Computed values

Task: estimate the DFT-r2SCAN result for the Mg8Ga11Sn8As27(1 1 2) surface (space group I-4, No. 82).
Answer: surface energy 0.66 J/m²

Q: What does DFT-r2SCAN give for the NiAlSi(1 0 0) surface (space group F-43m, No. 216) (no spin)?
A: The surface energy is 2.13 J/m².

Q: What does DFT-r2SCAN give for the CsSc4GeO2Te2(0 0 1) surface (space group P4/mmm, No. 123)?
A: The surface energy is 0.26 J/m².

Q: What does DFT-r2SCAN give for the Zn3Al3O8(11-23) surface (space group R-3m, No. 166)?
A: The surface energy is 1.53 J/m².

Task: estimate the DFT-r2SCAN result for the Li4ZnTeO6(1 1 0) surface (space group C2, No. 5).
Answer: surface energy 0.93 J/m²

Task: estimate the r2SCAN+rVV10 result for the In2SiSe4(0 1 0) surface (space group I222, No. 23).
Answer: surface energy 0.21 J/m²

Task: estimate the DFT-PBEsol result for the (001) surface of LiCuO (space group I4/mmm).
Answer: surface energy 0.52 J/m²

Task: estimate the DFT-r2SCAN result for the CuIn3P2S2(0 0 1) surface (space group P-4m2, No. 115).
Answer: surface energy 0.28 J/m²